Relaxed structures from a DFT study of N on O's site near the interface of monoclinic HfO2(001) on amorphous SiO2

They can include metastable forms and reference structures, such as a clean host or a free molecule. Learned potentials proposed many of the starting structures, and made any amorphous part.

A periodic cell (Hf50NO177Si39, charge +2, net moment 1 μB), relaxed in r2SCAN:
267
Lattice="11.4649 0 0 0.1224 11.5557 0 0 0 26.6217" pbc="T T T"
O 2.968 8.646 0.057
O 8.001 8.852 0.138
O 3.567 11.332 0.166
O 1.32 6.694 0.257
O 0.612 9.203 0.437
O 7.403 0.324 0.552
N 2.823 2.345 0.586
O 9.584 5.134 0.602
Hf 5.702 11.204 0.744
O 5.635 6.669 0.757
Hf 3.659 6.769 0.891
Hf 10.034 8.968 0.95
Hf 7.591 4.481 1.011
O 0.895 0.099 1.141
Hf 0.738 2.32 1.176
Hf 9.159 0.755 1.275
Hf 2.444 10.043 1.532
O 8.269 2.758 1.599
Hf 0.143 5.598 1.601
Hf 4.496 3.207 1.676
Hf 6.914 7.851 1.66
O 3.522 4.968 1.83
O 5.88 9.567 1.836
O 10.645 7.333 2.003
O 1.714 0.709 2.221
O 5.349 1.395 2.22
O 7.789 6.019 2.39
O 10.087 10.653 2.359
O 3.283 8.276 2.526
O 10.779 1.697 2.648
O 0.879 3.776 2.558
O 6.233 4.017 2.628
O 8.612 8.594 2.72
O 3.942 10.832 2.788
O 1.562 6.261 2.929
O 8.122 0.561 3.162
O 1.245 9.768 3.196
O 10.368 5.128 3.28
O 3.484 2.839 3.38
O 5.924 7.505 3.438
Hf 7.148 2.273 3.596
Hf 0.183 0.014 3.69
Hf 9.511 6.939 3.741
Hf 2.525 4.677 3.821
Hf 4.862 9.255 3.773
Hf 3.936 0.941 4.088
Hf 1.746 7.956 4.137
Hf 8.659 10.288 4.062
Hf 10.832 3.344 4.16
Hf 6.312 5.636 4.179
O 8.823 3.015 4.426
O 6.657 10 4.413
O 4.309 5.363 4.475
O 1.94 0.638 4.555
O 11.219 7.584 4.568
O 5.861 1.305 4.926
O 10.545 10.551 5.016
O 1.284 3.614 5.135
O 8.21 5.914 5.092
O 3.639 8.227 5.146
O 11.143 1.455 5.303
O 6.581 3.762 5.3
O 2.058 6.071 5.449
O 8.95 8.386 5.376
O 4.398 10.692 5.354
O 3.598 1.967 5.94
O 1.356 8.996 5.902
O 8.275 11.307 5.857
O 10.471 4.345 5.956
O 5.954 6.582 6.018
Hf 1.58 1.7 6.347
Hf 8.455 4.041 6.341
Hf 6.292 10.937 6.303
Hf 3.928 6.34 6.41
Hf 10.841 8.608 6.373
Hf 9.884 0.405 6.72
Hf 5.306 2.736 6.71
Hf 0.75 5.038 6.838
Hf 7.698 7.336 6.798
Hf 3.1 9.639 6.779
O 8.951 2.221 7.097
O 4.364 4.513 7.132
O 6.72 9.119 7.09
O 2.16 11.431 7.106
O 11.315 6.845 7.237
O 6.203 1.033 7.61
O 10.87 10.268 7.639
O 1.652 3.328 7.736
O 8.565 5.63 7.741
O 4.003 7.941 7.763
O 0.085 1.269 7.946
O 4.783 10.499 7.943
O 7 3.613 7.959
O 9.344 8.176 8.04
O 2.445 5.892 8.059
O 8.793 0.06 8.491
O 4.292 2.424 8.541
O 1.987 9.267 8.511
O 11.147 4.692 8.627
O 6.659 7.023 8.664
Hf 7.898 1.866 8.904
Hf 1.084 11.094 8.916
Hf 3.323 4.193 9.011
Hf 5.661 8.798 8.969
Hf 10.221 6.507 9.101
Hf 4.685 0.586 9.301
Hf 0.157 2.877 9.405
Hf 7.091 5.197 9.444
Hf 9.369 9.819 9.383
Hf 2.486 7.535 9.495
O 2.698 0.234 9.696
O 7.385 9.519 9.736
O 9.625 2.425 9.849
O 5.09 4.885 9.867
O 0.522 7.072 9.946
O 6.581 0.838 10.237
O 11.251 10.112 10.216
O 2.027 3.167 10.323
O 8.964 5.352 10.369
O 4.433 7.727 10.392
O 7.321 3.285 10.521
O 5.133 10.227 10.53
O 0.452 0.981 10.559
O 2.832 5.596 10.665
O 9.681 7.906 10.739
O 4.31 1.611 11.08
O 2.111 8.827 11.124
O 8.967 10.955 11.136
O 11.249 3.849 11.267
O 6.72 6.109 11.514
Hf 2.306 1.207 11.568
Hf 9.206 3.616 11.594
Hf 7.053 10.464 11.624
Hf 4.709 5.909 11.664
Hf 0.105 8.233 11.746
Hf 6.121 2.193 11.805
Hf 3.857 9.465 11.929
Hf 10.752 11.524 11.865
Hf 1.551 4.585 12.075
Hf 8.391 7.032 12.431
O 7.514 8.766 12.389
O 3.028 11.139 12.369
O 5.006 3.858 12.505
O 1.46 6.874 12.613
O 11.003 9.821 12.731
O 9.641 1.656 12.791
O 7.214 0.671 12.877
O 2.546 2.889 12.876
O 7.61 3.071 13.039
O 4.02 7.69 13.002
O 9.332 4.947 13.074
O 5.459 10.517 13.108
O 0.713 0.667 13.157
O 10.467 7.069 13.202
O 3.28 5.385 13.307
O 4.793 1.605 13.624
Si 4.003 3.11 13.584
Si 2.723 6.886 13.626
Si 8.255 1.709 13.654
O 0.448 4.769 13.672
Si 10.559 5.571 13.959
Si 5.056 0.058 14.275
O 1.631 9.856 14.292
O 8.041 6.937 14.395
Si 0.875 11.327 14.502
O 3.89 3.527 15.096
O 2.335 7.438 15.097
O 3.957 11.059 15.13
O 10.828 11.067 15.073
O 8.227 1.695 15.274
O 6.18 0.26 15.405
O 10.341 5.35 15.546
O 9.014 9.135 15.47
Si 1.641 8.834 15.57
O 1.567 0.461 15.741
Si 8.251 7.722 15.78
O 0.093 8.675 15.98
Si 10.374 9.802 15.999
Si 6.918 1.415 16.251
O 6.028 2.771 16.418
O 6.82 8.024 16.442
Si 2.936 11.166 16.363
Si 4.639 3.616 16.517
O 2.464 9.641 16.726
O 4.837 5.193 16.797
O 9.07 6.958 16.986
Si 10.257 5.861 17.08
O 0.217 6.507 17.501
O 10.185 10.326 17.498
O 3.448 0.368 17.63
O 3.594 3.013 17.583
O 7.225 0.846 17.731
O 4.614 7.764 17.658
Si 6.094 8.438 17.805
Si 4.271 6.198 17.944
O 6.228 10.034 17.958
O 2.695 6.01 18.142
O 10.002 4.731 18.26
Si 3.116 1.742 18.441
O 1.536 1.756 18.75
Si 1.244 6.354 18.733
Si 7.031 11.18 18.778
Si 10.055 10.605 19.069
O 6.711 7.826 19.19
O 5.072 5.756 19.282
O 10.765 0.385 19.418
O 8.466 10.733 19.401
O 1.315 7.723 19.57
Si 10.743 4.402 19.7
O 0.706 5.168 19.695
O 3.986 1.794 19.793
Si 0.387 1.484 19.864
O 10.732 9.396 19.922
O 5.911 0.007 19.997
O 11.011 2.847 20.014
Si 6.227 6.565 20.063
O 7.495 5.634 20.363
O 1.808 10.11 20.446
Si 0.714 8.902 20.462
Si 4.8 0.847 20.808
O 9.875 4.917 20.981
O 1.155 0.982 21.234
O 5.55 6.967 21.502
Si 8.386 5.022 21.554
Si 2.168 11.21 21.586
O 3.771 11.533 21.596
O 5.661 1.755 21.838
O 5.278 4.336 21.945
O 7.773 3.555 21.953
O 0.554 8.416 22.015
Si 6.269 3.128 22.389
Si 5.028 5.831 22.516
O 8.299 6.026 22.863
O 3.505 5.985 22.985
O 1.696 10.543 23.023
Si 0.778 9.226 23.388
O 5.887 5.915 23.908
O 6.307 2.982 24.025
O 10.812 9.617 24.038
Si 7.356 6.509 24.088
O 10.408 0.563 24.215
O 0.033 2.937 24.276
O 1.549 5.068 24.321
O 7.275 8.091 24.333
Si 3.121 5.332 24.417
O 8.349 10.422 24.497
O 3.857 3.886 24.64
O 1.427 8.283 24.554
O 10.474 5.271 24.762
Si 9.907 10.718 24.768
Si 11.396 1.526 25.017
Si 0.309 4.355 24.996
Si 5.137 3.032 25.11
O 1.534 1.076 25.264
O 4.456 1.524 25.296
Si 7.364 9.397 25.294
O 7.968 5.836 25.502
O 3.561 6.225 25.652
O 5.986 10.107 25.71
Si 9.583 6.039 25.849
Si 3.016 1.125 25.987
O 10.081 7.528 26.057
Si 1.475 8.147 26.154
O 9.998 10.761 26.407
O 10.683 1.753 26.507
O 5.776 3.545 26.564
O 0.568 4.088 26.618

A periodic cell (Hf50NO177Si39, charge +1), relaxed in r2SCAN:
267
Lattice="11.4649 0 0 0.1224 11.5557 0 0 0 26.6217" pbc="T T T"
O 10.466 1.815 0.039
O 0.512 4.06 0.007
O 2.912 8.616 0.038
O 1.231 6.698 0.213
O 7.957 8.828 0.152
O 3.612 11.293 0.18
O 7.407 0.372 0.51
O 0.592 9.264 0.48
N 2.851 2.353 0.64
O 9.608 5.193 0.58
O 5.578 6.8 0.73
Hf 5.719 11.244 0.71
Hf 3.618 6.777 0.885
Hf 10.006 8.984 0.976
Hf 7.63 4.487 1.072
Hf 0.829 2.211 1.159
Hf 9.114 0.779 1.345
Hf 2.406 10.077 1.536
Hf 4.432 3.191 1.626
Hf 0.14 5.543 1.588
O 1.173 0.261 1.738
O 8.273 2.768 1.684
Hf 6.869 7.899 1.691
O 3.565 5.002 1.875
O 5.877 9.645 1.887
O 10.622 7.315 1.981
O 5.384 1.423 2.273
O 7.776 6.078 2.392
O 10.083 10.673 2.367
O 0.929 3.734 2.537
O 3.292 8.297 2.531
O 10.78 1.717 2.695
O 6.256 4.055 2.662
O 8.612 8.621 2.729
O 3.85 10.891 2.814
O 1.564 6.264 2.9
O 8.083 0.563 3.201
O 1.238 9.717 3.244
O 10.363 5.103 3.256
O 3.565 2.901 3.426
O 5.898 7.534 3.469
Hf 7.112 2.306 3.616
Hf 0.316 11.552 3.626
Hf 9.508 6.934 3.718
Hf 2.536 4.684 3.805
Hf 4.826 9.298 3.766
Hf 3.949 0.983 4.069
Hf 10.841 3.315 4.134
Hf 1.747 7.939 4.133
Hf 8.648 10.297 4.079
Hf 6.298 5.652 4.171
O 1.917 0.778 4.39
O 8.819 3.021 4.443
O 6.639 10.005 4.441
O 4.303 5.401 4.497
O 11.21 7.566 4.564
O 5.862 1.312 4.976
O 10.53 10.543 5.014
O 1.279 3.622 5.127
O 8.204 5.913 5.084
O 3.636 8.238 5.156
O 11.134 1.452 5.317
O 6.567 3.77 5.31
O 2.049 6.068 5.447
O 8.936 8.38 5.373
O 4.371 10.713 5.353
O 1.349 8.962 5.922
O 8.267 11.301 5.886
O 3.586 1.954 5.955
O 10.47 4.347 5.954
O 5.953 6.579 6.043
Hf 1.567 1.719 6.304
Hf 8.459 4.042 6.324
Hf 6.277 10.945 6.301
Hf 3.925 6.345 6.405
Hf 10.831 8.612 6.354
Hf 9.889 0.407 6.702
Hf 5.301 2.734 6.708
Hf 0.738 5.041 6.816
Hf 7.694 7.339 6.788
Hf 3.091 9.641 6.763
O 2.11 11.422 7.034
O 8.945 2.222 7.1
O 4.35 4.512 7.129
O 6.711 9.121 7.098
O 11.299 6.844 7.232
O 6.2 1.037 7.632
O 10.867 10.27 7.636
O 1.644 3.33 7.722
O 8.563 5.638 7.743
O 3.999 7.948 7.772
O 0.082 1.28 7.944
O 4.772 10.51 7.937
O 6.998 3.619 7.959
O 9.341 8.185 8.04
O 2.44 5.901 8.058
O 8.804 0.071 8.504
O 4.295 2.435 8.55
O 1.997 9.289 8.517
O 11.145 4.698 8.628
O 6.662 7.032 8.677
Hf 7.901 1.87 8.896
Hf 1.077 11.106 8.889
Hf 3.32 4.201 8.997
Hf 5.662 8.805 8.958
Hf 10.22 6.513 9.086
Hf 4.693 0.593 9.292
Hf 0.156 2.882 9.388
Hf 7.093 5.199 9.428
Hf 9.371 9.828 9.37
Hf 2.489 7.544 9.477
O 2.694 0.261 9.661
O 7.385 9.531 9.736
O 9.625 2.438 9.85
O 5.088 4.897 9.86
O 0.521 7.088 9.932
O 6.587 0.841 10.245
O 11.254 10.122 10.207
O 2.024 3.173 10.316
O 8.96 5.362 10.374
O 4.432 7.734 10.395
O 7.32 3.293 10.52
O 5.131 10.234 10.523
O 0.452 0.988 10.552
O 2.829 5.602 10.66
O 9.681 7.91 10.741
O 4.313 1.614 11.079
O 2.111 8.828 11.121
O 8.971 10.953 11.144
O 11.25 3.859 11.264
Hf 2.309 1.216 11.545
O 6.718 6.116 11.522
Hf 9.208 3.627 11.585
Hf 7.055 10.468 11.617
Hf 4.711 5.918 11.652
Hf 0.109 8.238 11.731
Hf 6.125 2.198 11.798
Hf 3.857 9.466 11.916
Hf 10.758 11.527 11.855
Hf 1.553 4.588 12.059
O 3.023 11.142 12.346
Hf 8.394 7.038 12.416
O 7.516 8.771 12.391
O 5.009 3.864 12.502
O 1.46 6.879 12.608
O 11.021 9.827 12.725
O 9.645 1.657 12.788
O 7.213 0.674 12.88
O 2.548 2.894 12.867
O 7.614 3.075 13.037
O 4.019 7.7 13.004
O 9.338 4.95 13.079
O 5.454 10.521 13.105
O 0.718 0.68 13.154
O 10.471 7.076 13.195
O 3.283 5.391 13.304
O 4.795 1.613 13.622
Si 8.259 1.711 13.646
Si 4.003 3.116 13.575
Si 2.723 6.891 13.618
O 0.458 4.773 13.666
Si 10.571 5.58 13.948
Si 5.056 0.066 14.267
O 1.639 9.87 14.291
O 8.044 6.941 14.392
Si 0.876 11.338 14.494
O 3.89 3.524 15.094
O 2.333 7.446 15.092
O 3.951 11.082 15.126
O 10.826 11.074 15.059
O 8.232 1.693 15.269
O 6.176 0.262 15.404
O 10.374 5.376 15.543
O 9.011 9.138 15.471
Si 1.645 8.844 15.563
O 1.557 0.467 15.748
Si 8.253 7.72 15.776
O 0.095 8.687 15.972
Si 10.374 9.811 15.985
Si 6.922 1.416 16.242
O 6.039 2.778 16.411
Si 2.933 11.178 16.362
Si 4.649 3.621 16.508
O 6.827 8.009 16.458
O 2.468 9.648 16.722
O 4.838 5.201 16.785
O 9.072 6.958 16.984
Si 10.271 5.877 17.076
O 0.208 6.552 17.529
O 10.185 10.348 17.48
O 3.454 0.374 17.632
O 3.621 3.019 17.59
O 7.227 0.847 17.724
O 4.619 7.766 17.661
Si 6.104 8.425 17.822
Si 4.267 6.201 17.934
O 6.257 10.02 17.967
O 2.688 6.03 18.118
O 10.026 4.725 18.235
Si 3.146 1.749 18.452
Si 1.25 6.37 18.744
O 1.566 1.778 18.761
Si 7.049 11.18 18.776
Si 10.075 10.616 19.053
O 6.687 7.808 19.22
O 5.049 5.741 19.277
O 10.797 0.388 19.402
O 8.489 10.75 19.398
O 1.333 7.714 19.619
Si 10.759 4.402 19.68
O 0.727 5.157 19.678
O 4.028 1.798 19.799
Si 0.409 1.492 19.862
O 10.749 9.396 19.888
O 5.928 0 19.993
O 11.016 2.847 20.003
Si 6.206 6.529 20.076
O 7.479 5.592 20.336
Si 0.718 8.916 20.476
O 1.816 10.121 20.453
Si 4.828 0.841 20.82
O 9.886 4.938 20.943
O 1.171 0.995 21.232
Si 8.396 5.006 21.523
O 5.534 6.891 21.526
Si 2.182 11.223 21.597
O 3.788 11.534 21.591
O 5.713 1.704 21.871
O 7.835 3.517 21.918
O 5.342 4.26 21.965
O 0.508 8.466 22.03
Si 6.352 3.071 22.413
Si 5.048 5.741 22.549
O 8.296 6.016 22.82
O 3.53 5.842 23.038
O 1.706 10.562 23.021
Si 0.732 9.296 23.398
O 5.921 5.829 23.926
O 6.484 2.921 24.047
O 10.783 9.806 23.982
Si 7.373 6.474 24.074
O 9.987 0.701 24.273
O 11.206 2.989 24.325
O 1.642 4.739 24.296
O 7.209 8.046 24.322
Si 3.184 5.122 24.457
O 8.252 10.346 24.489
O 4.05 3.738 24.636
O 1.313 8.334 24.572
O 2.216 1.208 24.83
O 10.617 5.445 24.768
Si 9.77 10.745 24.787
Si 0.298 4.346 25.027
Si 10.956 1.638 25.109
Si 5.378 3.028 25.198
Si 7.297 9.329 25.312
O 8.038 5.841 25.456
O 0.992 1.025 25.639
O 4.856 1.509 25.663
O 3.519 6.032 25.707
O 5.935 10.051 25.736
Si 9.629 6.118 25.839
O 10.059 7.633 26.024
Si 3.283 1.208 26.132
Si 1.399 8.175 26.171
O 9.941 10.756 26.41
O 5.944 3.687 26.605

A periodic cell (Hf50NO177Si39, charge +1), relaxed in r2SCAN:
267
Lattice="11.4649 0 0 0.1224 11.5557 0 0 0 26.6217" pbc="T T T"
O 0.527 4.017 0.024
O 2.895 8.524 0.081
O 1.162 6.65 0.167
O 7.949 8.854 0.153
O 0.586 9.236 0.441
O 7.299 0.323 0.632
N 2.787 2.208 0.578
O 9.589 5.169 0.595
O 5.598 6.675 0.805
Hf 5.54 11.272 0.795
Hf 3.627 6.725 0.931
Hf 7.614 4.481 1.027
Hf 9.998 8.972 0.959
Hf 0.735 2.211 1.24
Hf 9.073 0.758 1.305
O 3.69 1.412 1.434
Hf 2.385 10.035 1.508
O 8.311 2.769 1.583
Hf 0.145 5.546 1.595
O 1.166 0.249 1.713
Hf 4.554 3.18 1.704
Hf 6.888 7.878 1.674
O 3.508 4.913 1.831
O 5.853 9.589 1.832
O 10.629 7.311 1.975
O 10.094 10.658 2.341
O 7.802 6.042 2.391
O 5.637 1.418 2.526
O 3.318 8.277 2.547
O 0.933 3.737 2.574
O 6.277 4.044 2.637
O 10.771 1.718 2.698
O 8.615 8.608 2.716
O 3.939 10.862 2.703
O 1.602 6.275 2.863
O 8.206 0.594 3.24
O 1.257 9.71 3.239
O 10.395 5.114 3.278
O 3.663 2.961 3.535
O 5.971 7.55 3.488
Hf 0.332 11.54 3.615
Hf 7.135 2.269 3.68
Hf 9.523 6.933 3.717
Hf 4.857 9.282 3.747
Hf 2.56 4.679 3.808
Hf 3.993 0.988 4.039
Hf 1.774 7.928 4.133
Hf 8.676 10.291 4.07
Hf 10.861 3.328 4.168
Hf 6.331 5.652 4.17
O 1.948 0.79 4.334
O 4.324 5.47 4.449
O 6.659 10.048 4.401
O 8.866 3.06 4.454
O 11.231 7.564 4.555
O 10.559 10.536 5.005
O 5.91 1.304 5.077
O 1.312 3.624 5.145
O 8.231 5.915 5.094
O 3.664 8.239 5.155
O 11.166 1.442 5.308
O 6.583 3.774 5.305
O 4.379 10.715 5.306
O 2.068 6.071 5.435
O 8.956 8.381 5.365
O 1.371 8.952 5.917
O 8.293 11.274 5.896
O 3.615 1.902 5.965
O 10.5 4.347 5.979
O 5.979 6.558 6.047
Hf 1.601 1.713 6.292
Hf 8.481 4.045 6.329
Hf 10.853 8.607 6.347
Hf 6.291 10.956 6.288
Hf 3.951 6.348 6.393
Hf 9.913 0.403 6.698
Hf 5.321 2.721 6.718
Hf 3.113 9.64 6.75
Hf 0.772 5.041 6.827
Hf 7.716 7.34 6.787
O 2.11 11.408 7.01
O 8.956 2.214 7.092
O 4.344 4.498 7.097
O 6.713 9.111 7.074
O 11.318 6.842 7.23
O 10.885 10.263 7.629
O 6.224 1.02 7.665
O 1.666 3.317 7.724
O 8.583 5.636 7.75
O 4.017 7.942 7.765
O 0.1 1.276 7.937
O 4.782 10.511 7.914
O 7.013 3.616 7.956
O 9.356 8.183 8.035
O 2.457 5.899 8.052
O 8.836 0.072 8.507
O 2.02 9.287 8.509
O 4.319 2.435 8.555
O 11.173 4.698 8.636
O 6.682 7.032 8.677
Hf 7.915 1.862 8.896
Hf 5.676 8.801 8.944
Hf 1.092 11.1 8.879
Hf 3.333 4.195 8.99
Hf 10.234 6.508 9.084
Hf 4.712 0.585 9.291
Hf 0.172 2.875 9.385
Hf 7.108 5.197 9.428
Hf 9.386 9.825 9.364
Hf 2.502 7.542 9.472
O 2.708 0.265 9.644
O 7.396 9.538 9.719
O 9.641 2.436 9.848
O 5.1 4.9 9.848
O 0.534 7.089 9.928
O 11.269 10.119 10.201
O 6.605 0.834 10.255
O 2.038 3.171 10.313
O 8.976 5.358 10.375
O 4.445 7.732 10.39
O 0.466 0.983 10.546
O 7.332 3.288 10.518
O 5.14 10.231 10.508
O 2.84 5.597 10.655
O 9.693 7.905 10.739
O 4.326 1.604 11.077
O 2.122 8.821 11.117
O 8.982 10.945 11.141
O 11.262 3.849 11.267
Hf 2.322 1.21 11.537
O 6.729 6.107 11.518
Hf 9.22 3.62 11.585
Hf 4.72 5.914 11.645
Hf 7.065 10.466 11.608
Hf 0.118 8.234 11.728
Hf 6.137 2.193 11.799
Hf 10.768 11.525 11.848
Hf 3.869 9.458 11.906
Hf 1.559 4.585 12.059
O 3.025 11.131 12.333
Hf 8.403 7.032 12.414
O 7.515 8.761 12.374
O 5.015 3.859 12.494
O 1.467 6.87 12.598
O 11.026 9.824 12.718
O 9.652 1.65 12.791
O 7.221 0.666 12.883
O 2.553 2.887 12.861
O 7.622 3.069 13.038
O 4.024 7.696 13.001
O 9.344 4.947 13.076
O 5.458 10.517 13.096
O 0.721 0.672 13.15
O 10.479 7.072 13.201
O 3.291 5.386 13.298
O 4.801 1.608 13.619
Si 8.265 1.704 13.649
Si 4.008 3.112 13.567
Si 2.728 6.885 13.613
O 0.465 4.773 13.671
Si 10.574 5.573 13.953
Si 5.057 0.059 14.26
O 1.632 9.858 14.287
O 8.048 6.945 14.389
Si 0.871 11.327 14.487
O 3.889 3.524 15.084
O 2.326 7.435 15.085
O 3.95 11.075 15.116
O 10.821 11.066 15.057
O 8.226 1.69 15.273
O 6.175 0.251 15.399
O 10.355 5.353 15.545
O 9.002 9.143 15.484
Si 1.639 8.832 15.559
O 1.552 0.454 15.74
Si 8.249 7.719 15.777
O 11.554 8.684 15.979
Si 10.37 9.81 15.993
Si 6.913 1.407 16.241
O 6.023 2.764 16.413
Si 2.929 11.164 16.35
Si 4.632 3.607 16.506
O 6.82 7.994 16.459
O 2.47 9.634 16.712
O 4.824 5.183 16.797
O 9.076 6.96 16.982
Si 10.261 5.864 17.077
O 0.216 6.515 17.506
O 10.188 10.353 17.488
O 3.433 0.361 17.626
O 3.585 3.002 17.57
O 7.211 0.838 17.724
O 4.605 7.747 17.66
Si 6.087 8.416 17.816
Si 4.26 6.183 17.947
O 6.231 10.013 17.952
O 2.683 5.999 18.151
O 9.998 4.741 18.264
Si 3.105 1.736 18.434
O 1.526 1.763 18.746
Si 1.237 6.364 18.743
Si 7.019 11.17 18.77
Si 10.05 10.619 19.06
O 6.674 7.814 19.219
O 5.055 5.734 19.285
O 10.75 0.403 19.42
O 8.46 10.735 19.393
O 1.32 7.74 19.567
Si 10.724 4.421 19.715
O 0.684 5.194 19.715
O 3.979 1.788 19.783
Si 0.377 1.499 19.864
O 10.73 9.406 19.902
O 11.004 2.865 20.016
O 6.011 11.542 19.982
Si 6.19 6.548 20.091
O 7.464 5.625 20.39
O 1.798 10.129 20.44
Si 0.708 8.916 20.458
Si 4.794 0.843 20.802
O 9.847 4.93 20.99
O 1.146 1 21.231
O 5.495 6.931 21.524
Si 8.365 5.041 21.589
Si 2.152 11.224 21.589
O 3.758 11.545 21.599
O 5.682 1.742 21.811
O 7.767 3.573 22.008
O 5.262 4.303 21.974
O 0.533 8.435 22.006
Si 6.265 3.105 22.422
Si 5 5.793 22.556
O 8.275 6.074 22.874
O 3.482 5.935 23.041
O 1.66 10.559 23.016
Si 0.728 9.249 23.386
O 5.882 5.878 23.928
O 6.297 2.889 24.045
O 10.746 9.647 23.991
Si 7.327 6.53 24.115
O 10.293 0.571 24.239
O 11.324 2.929 24.328
O 1.546 4.915 24.322
O 7.167 8.103 24.374
Si 3.105 5.227 24.456
O 8.263 10.411 24.495
O 3.881 3.798 24.612
O 1.363 8.311 24.553
O 10.502 5.329 24.778
Si 9.822 10.705 24.767
Si 11.305 1.506 25.048
Si 0.266 4.322 25.041
Si 5.126 2.935 25.14
O 1.441 1.072 25.229
O 4.44 1.428 25.339
Si 7.279 9.418 25.339
O 7.968 5.854 25.506
O 3.515 6.093 25.715
O 5.921 10.147 25.778
Si 2.933 1.017 25.928
Si 9.584 6.085 25.85
O 10.028 7.595 26.018
Si 1.398 8.124 26.153
O 9.917 10.732 26.399
O 3.369 11.107 26.542
O 10.684 1.648 26.584
O 5.79 3.472 26.576
